gas-phase reaction HfCpCl3 + B(OH)(OSiH3)2 → Hf(OB(OSiH3)2)Cl3 + CpH, second reactant: a molecular model of boron's hydroxyl; surface modeled: silica by ωB97X-D3(BJ) (remark: another of the model's groups binds in the highest saddle, which may lie too low) => entropy of activation at 298 K and 1 bar (singlet pathway, from separated reactants) -209.7 J/(mol K), zero-point energy correction to the activation enthalpy from separated reactants (singlet pathway) -14.5 kJ mol⁻¹